Within r²SCAN+rVV10, the reaction O-Si(SiCl3)Cl2* + H2O → O-Si(SiCl3)Cl(OH)* + HCl (co-reactant's ligand exchange; following O-H* + Si2Cl6 → O-Si(SiCl3)Cl2* + HCl; the grafted Si is bonded to one O of the surface; SiCl3 = trichlorosilyl) on α-cristobalite SiO$_2$(101) with 4.9 single Si-OH groups per nm² (cell cross-section 1.63 nm² parallel to the surface) (remark: this method missed its lab check on barriers) is found to have an E$_a$ (relative to the adsorbed state) of 0.54 eV, a ΔE‡ measured from the infinitely separated reactants of -0.12 eV and a barrier for the back reaction of the adsorbed products of 0.62 eV.
The etch step (*Ge)(*Si)(*SiH)SiF + HF(g) + H2O(g) → (*Ge)(*Si)SiF2 + *SiH2 + H2O(g) (HF breaking the Si-Si dimer bond, with H2O as the proton's relay; Ge in place of one of the site's Si neighbours) on Si(100)-(2×1), with one H on each dimer atom (1.18 nm² cell) was studied in r²SCAN+rVV10 (remark: this method missed its lab check on barriers), where its activation energy E$_a$, referenced to the adsorbed state equals 1.00 eV, its relative energy of the transition state, with the separated reactants as zero equals 0.17 eV and its E$_{TS}$ − E$_{products}$(ads) equals 1.99 eV.